{"formula": "HfZr7C3N5", "sg": "Cm", "xc": "r2SCAN+rVV10", "remark": "doubtful: it includes the strain energy of another functional's geometry", "ΔH_mix relative to HfZr7N8 (C2/m) and HfZr7C8 (C2/m) [meV per atom]": -47.87}